Computed values

Hf2Ni2AlSb [I-42d]; DFT-HSE06; calculated VBM–CBM gap 0.66 eV
AsTeBr [P63mc]; rMS-RPBEl; calculated VBM–CBM gap 0.99 eV